First-principles data

α-cristobalite SiO$_2$(101) with a single-silanol density of 4.9 nm⁻², reaction O-SnBr3* + H2O → O-SnBr2(OH)* + HBr (co-reactant's ligand exchange; following O-H* + SnBr4 → O-SnBr3* + HBr; the grafted Sn is bonded to one O of the surface), 1.63 nm² supercell; r²SCAN+rVV10; TS bond length of the new Sn-O bond: 1.99 Å; TS bond length of the new H-O bond: 1.05 Å; TS bond length of the new H-Br bond: 1.75 Å; transition-state O-H bond length, shorter of the two bonds broken: 1.16 Å; transition-state O-H bond length, longer of the two bonds broken: 1.42 Å; TS bond length of the scissile Sn-Br bond: 4.00 Å